With DD-PBE0 on HSE06 geometries, we obtain for a Zn-on-In antisite defect in monoclinic IGZO (InGaZnO4) in P2/m, monoclinic (Ga and Zn ordered in rows, charge 0, spin 1/2, on the In site with 6 O at a mean 2.19 Å, about C2h symmetry, nucleus: Ga with 5 O at 1.87 to 2.17 Å, 3.89 Å from the atom with the most spin, mean of 2 alike) a ⁶⁹Ga nuclear quadrupole coupling eQV_zz/h of 8.38 MHz and a ∫(ρ↑ − ρ↓) dV over the atom's Voronoi cell of 0.000 electrons.
With r2SCAN+rVV10, we obtain for the reaction Hf(MeCp)2Me(OMe) → Hf(MeCp)2(OMe)* + Me* (Hf(MeCp)2Me(OMe) = methoxo(methyl)bis(methylcyclopentadienyl)hafnium) at a full inhibitor layer of 3-hexyne (bound by hexyne → C6H9* + ½ H2; 3.2 per nm²) on bare Ru(0001) (1.57 nm² cell) (remark: an unconfirmed saddle) a Hf–C distance between the reacting atoms in the transition state of 2.92 Å and a C–Ru distance between the reacting atoms in the transition state of 2.35 Å.
With ωB97M-V//ωB97X-D3(BJ), we obtain for gaseous ClO2 (name: chlorine dioxide) an O 2p contribution to the hole orbital after ionisation without geometry relaxation of 61 %, a Cl 3p contribution to the hole orbital after ionisation without geometry relaxation of 38 % and an RMS radius of the orbital vacated by vertical ionization of 1.4 Å.
Calculations on a 180° ferroelectric domain wall lying in the (10-10) plane of wurtzite Zn0.750Ca0.250O (the zigzag inversion boundary IDB*, one random arrangement of 216 sites) with r2SCAN+rVV10 yield a lattice parameter a of a single domain of 3.376 Å and a c-axis lattice parameter (single domain) of 5.180 Å.
Calculations on the reaction O(surface) + Br2(g) → 2 Br(surface) + 1/2 O2(g) on initially clean monoclinic HfO2(-111) with 6.9 O per nm² each replaced by 2 Br (1.31 nm² cell) with RPBE//r2SCAN+rVV10 (remark: not checked against measurements; a rebuilt layer, which a real surface needn't reach) yield an average reaction energy from zero to this coverage of 1.40 eV.
Calculations on an O atom (bonded to 1 W at 2.00 Å and 3 Zr at 2.12 to 2.44 Å; 1.9 Å into the orthorhombic Hf0.5Zr0.5O2 from the electrode's outer plane that the polarization points away from) in a stack of orthorhombic Hf0.5Zr0.5O2 film between (001)-oriented tungsten electrodes with r2SCAN ΔSCF (remark: atoms' shifts narrowly missed their lab check; one small model of the interface; the oxide's binding energies are probably too high) yield an O 1s CEBE (zero at EF, scale calibrated to one measured line) of 530.76 eV.
Calculations on an isolated Cu⁰–Pd⁰ atom pair (lowest electronic state found, relative to the separate atoms) with scalar-relativistic Hartree-Fock (remark: not checked against measurements) yield an interaction energy at a separation of 0.7 Å of 589.7 eV, an interaction energy at a separation of 0.8 Å of 348.6 eV, an interaction energy at a separation of 0.9 Å of 215.8 eV, an interaction energy at a separation of 1 Å of 136.3 eV, an interaction energy at a separation of 1.1 Å of 86.61 eV and an interaction energy at a separation of 1.2 Å of 55.52 eV.
With r2SCAN meta-GGA, we obtain for an O atom (bonded to 1 In, 1 Ga and 2 Zn; 3.42 Å from the defect) at an O vacancy (charge +2; the missing O was bonded to 1 In and 3 Zn; nearest metals Zn at 2.0 Å, Zn at 2.0 Å, Zn at 2.3 Å, In at 2.4 Å and In at 3.3 Å) in a-In–Ga–Zn–O with cation ratio In:Ga:Zn = 1:1:2 (remark: such values missed their lab check; a learned potential made the glass; includes a lasting rearrangement of the glass) a NQCC C_Q for ¹⁷O of 3.09 MHz and an EFG tensor asymmetry of 0.63.
Calculations on gadolinium-doped wurtzite AlN (33.3% of cation sites) ((0001) film at -1% biaxial strain, one quasi-random Al32Gd16N48 cell, single domain) with r2SCAN+rVV10 yield an e33^clamped-ion of -0.65 C/m², an e33, ionic part of 2.23 C/m² and a C33 (clamped-ion) of 367 GPa.
With transition-state theory on HSE06-D3(BJ)//r2SCAN+rVV10, we obtain for SiH3Cl adsorbed on amorphous SiO2 after drying, with exposed, strained Si and a free OH coverage of 1.4 per nm² (1.45 nm² cell, gas at 10 Pa) (remark: not checked against measurements; one patch of a glass that a learned potential made; the slab has a lower form) a base-10 logarithm of the equilibrium fractional coverage of the intact adsorbate at 250 °C, without reactions of -7.1.
Calculations on BuSH adsorbed on Si(100)-(2×1), with one H on each dimer atom (coverage 0.85 per nm², intact) with r2SCAN+rVV10 (remark: not checked against measurements) yield an Ead (negative values indicate attraction to the surface) of -0.36 eV.
With rev-vdW-DF2, we obtain for *SiI2CH3 → *CH3 + *SiI2 on the Si-terminated (10-12) facet of NbSi2 a TS C···Si distance (bond cleavage) of 2.27 Å, a magnitude of the imaginary vibrational wavenumber at the saddle point, slab kept rigid of 266 1/cm, a net Bader charge of the adsorbate at the transition state of -0.58 e and a ZPVE correction to the forward barrier height of -0.04 eV.
Calculations on the Fe(CO)3⁺ + H2O + 2e⁻ channel in electron ionization of gas-phase Fe(CO)3(OH2) with r2SCAN-D4//ωB97X-D3(BJ) (remark: not checked against measurements) yield an Eth (thermochemical, 0 K) of 8.70 eV.
With RPBE//rev-vdW-DF2, we obtain for the reaction CH3C* → CH2C* + H* on Al/Rh-terminated RhAl(110) (remark: not checked against measurements) a reaction energy for separately adsorbed reactants and products of 0.21 eV.
Calculations on the anatase polymorph of TiO2 with 1 Be and 2 Ta incorporated substitutionally at Ti sites for every 8 formula units (lowest arrangement found, stress-free, space group P1, the ideal anatase cell's axes a ≤ b) with DFT (PBEsol) (remark: not checked against measurements; the cell is polar, so this may be a frozen ferroelectric's response; includes local shifts around the defects) yield a polarization estimated from nominal ionic charges of 9.8 μC/cm2.
Calculations on an isolated Zn⁰–Pb⁰ atom pair (lowest electronic state found, relative to the separate atoms) with scalar-relativistic Hartree-Fock (remark: not checked against measurements; lacks spin-orbit coupling, which matters here) yield an interaction energy at a separation of 1.1 Å of 134.0 eV, an interaction energy at a separation of 1.2 Å of 85.50 eV, an interaction energy at a separation of 1.3 Å of 55.20 eV, an interaction energy at a separation of 1.4 Å of 36.10 eV, an interaction energy at a separation of 1.5 Å of 23.86 eV and an interaction energy at a separation of 1.6 Å of 15.89 eV.
With B2GP-PLYP-D3(BJ)//ωB97X-D3(BJ), we obtain for the gas-phase dissociative electron attachment e⁻ + SiH3Me → SiH2Me⁻ + H (remark: not checked against measurements) an Eth (thermochemical, 0 K) of 2.86 eV.
With ωB97M-V//ωB97X-D3(BJ), we obtain for gaseous TiCl2(OtBu) (name: (tert-butoxo)dichlorotitanium) (remark: spin-contaminated) an energy of the optimised anion relative to the vertically formed anion of -0.43 eV.
Calculations on the reaction C2* → 2 C* on Pt(111) with optB88-vdW//rev-vdW-DF2 (remark: not checked against measurements) yield a reaction energy for separately adsorbed reactants and products of -1.21 eV.
With ωB97M(2)//PBE0-D3(BJ), we obtain for the gas-phase reaction NbF4I → NbF4 + I (remark: not checked against measurements) a bond dissociation enthalpy at 298 K of 209.4 kJ mol⁻¹.
With r2SCAN meta-GGA, we obtain for Zn at the coincidence interface of Cu(111) with β-Si3N4(0001) (substituting on the most compressed Cu site, one solute atom per 0.50 nm², matched at 9:1 surface cells, rotated by 0°, Si3N4 strained by -0.3% and -0.3%) (remark: not checked against measurements; an idealized interface, with no sites tried inside the Si3N4) an E_seg relative to a substitutional site in bulk Cu (negative if bound) of 0.03 eV.
With optB88-vdW//rev-vdW-DF2, we obtain for the reaction Ir(acac)3* + H* → Ir(acac)2* + Hacac* on Ir(211) (Hacac: acetylacetone (enol), acac: acetylacetonate) (remark: the same calculation in rev-vdW-DF2 missed its lab check; the path may rise further; only an estimate, as no saddle converged) a ΔE‡ from the separately adsorbed reactants of 2.12 eV.
With optB88-vdW//r2SCAN+rVV10, we obtain for Mo(CO)6 adsorbed on a full inhibitor layer of (dimethylamino)trimethylsilane (bound by SiMe3(NMe2) → SiC5H14N* + ½ H2; 2.0 per nm²), less one molecule per cell, on bare Mo(110) (1.54 nm² cell) (remark: not checked against measurements; the adsorbed molecule has taken so much charge that it has all but reacted) a molecular adsorption energy (negative if bound) of -5.03 eV.
Calculations on the gas-phase dissociation TiF4(CO)⁺ (in loosely held pieces) → TiF3(CO) + F⁺ with ωB97M-V//ωB97X-D3(BJ) (remark: not checked against measurements; DFT may falsely share the charge between the ion's pieces) yield a D(0 K) of 10.46 eV.
With r2SCAN+rVV10, we obtain for a single H adatom on bare AlN(10-10) (remark: this method missed its lab check on barriers) a lowest hopping diffusion barrier of 1.582 eV and a hopping barrier in the direction with the second-lowest diffusion barrier of 1.843 eV.
With r2SCAN meta-GGA, we obtain for As on Si's site next to C on Si's site in 4H-SiC in P63mc (4H polytype, charge +1, C1 symmetry, local vibrational mode: the 6th highest of 6 found about its light atoms, mainly a stretch of C-C, in a phonon gap) (remark: the defect has a further local mode, which wasn't calculated) a squared amplitude of the mode's normalized mass-weighted eigenvector on one C atom 1.68 Å from the defect's C of 0.47, a mode kinetic energy fraction on the defect C of 0.16, a squared amplitude of the mode's normalized mass-weighted eigenvector on one C atom 1.69 Å from the defect's C of 0.07, a squared amplitude of the mode's normalized mass-weighted eigenvector on one C atom 1.67 Å from the defect's C of 0.06 and a mode KE fraction on one nearby C of 0.02.
With r2SCAN + dilute-defect thermodynamics, we obtain for orthorhombic lutetium monosilicide (LuSi) in Cmcm, orthorhombic (0.2 at.% excess Lu) (remark: this method missed its lab check on diffusion in compounds; a lower path may exist) a Q_eff ∥ c (300 °C, Si antisite-vacancy pair, formation + migration) of 11.61 eV.
With PBEsol ΔSCF on HSE06 geometries, we obtain for an O atom (bonded to 2 Si at 1.62 to 1.64 Å with an angle of 140°; 2.6 Å from the defect's centre; 5.1 Å into the amorphous SiO2 from the interface) at an O vacancy (charge 0; 5.6 Å into the amorphous SiO2 from the interface) in a stack of SiO2 film on the Si(111) substrate (remark: atoms' shifts narrowly missed their lab check; one small model of the interface) an O 1s core-level shift (CLS) referenced to the same atom in the defect-free cell of -0.33 eV, an O 1s chemical shift due to initial-state effects, relative to the same atom in the defect-free system of -0.09 eV and a final-state (screening) contribution to the O 1s binding energy shift relative to the same atom in the defect-free structure of -0.24 eV.
With r2SCAN+rVV10, we obtain for a free-standing (010) slab of monoclinic (P21/c) Hf0.5Zr0.5O2 with 7 cation layers (Hf and Zr in alternate planes, bare) (remark: not checked against measurements) an average metal–oxygen bond distance for surface O bonded to 2 cations of 1.98 Å, an average q_Bader of surface O bound to 2 cations of -1.24 e, an average metal–oxygen bond distance for surface O bonded to 4 cations of 2.23 Å and an average q_Bader of surface O bound to 4 cations of -1.37 e.
Calculations on the oxidation of the Ge–H bond in the SiGe cluster model Ge(GeH3)2(SiH3)–H by HO2⁻ in water (3 further explicit waters, etchant at 1 mol/L, one-step oxidation) with ωB97M-V/SMD//B3LYP-D4 (remark: this method missed its lab check; B3LYP-D4 and ωB97M-V disagree, so the saddle may be misplaced; probably too high, as this functional overestimates saddles with a long O-O bond; ωB97M-V's barriers for Ge and SiGe are far above those from measured etch rates) yield a ΔG‡(25 °C, largest rise from reactants or any earlier minimum) of 126.3 kJ mol⁻¹, a log10(k_Eyring/s⁻¹) per bond at 25 °C with 1 mol/L etchant of -9.3 and a log_10 of the second-order transition-state theory rate constant per bond in M⁻¹ s⁻¹ (25 °C, dilute limit) of -9.3.
Calculations on substitutional Ti in cubic carbon (C) in Fd-3m, cubic (neutral) with PBEsol (partly with r2SCAN force constants) + T-matrix and Boltzmann transport (remark: the same calculation in r2SCAN missed its lab check; from a small supercell, whose images affect the defect strongly) yield a kL (300 K, defect conc. 1e17 cm⁻³) of 2290 W/mK, a lattice thermal conductivity (LTC) with 1 × 10^18 defects/cm^3 at room temperature of 2130 W/mK, a kL (300 K, defect conc. 1e19 cm⁻³) of 1440 W/mK and a lattice thermal conductivity (LTC) with 1 × 10^20 defects/cm^3 at room temperature of 563 W/mK.
With B2GP-PLYP-D3(BJ)//ωB97X-D3(BJ), we obtain for the gas-phase dissociative electron attachment e⁻ + HfF3(NMe2) → HfF2(NMe2) + F⁻ (remark: not checked against measurements) an Eth (thermochemical, 0 K) of 3.52 eV.